Computed values

La2RuPt3Ge4 (space group P-4m2) by r²SCAN -> lanthanum 5d density of states at the Fermi energy per eV per lanthanum atom 0.53, lanthanum 4f density of states at the Fermi energy per eV per lanthanum atom 0.066, ruthenium 4d density of states at the Fermi energy per eV per ruthenium atom 0.51, platinum 5d density of states at the Fermi energy per eV per platinum atom 0.17, germanium 4s density of states at the Fermi energy per eV per germanium atom 0.047, germanium 4p density of states at the Fermi energy per eV per germanium atom 0.24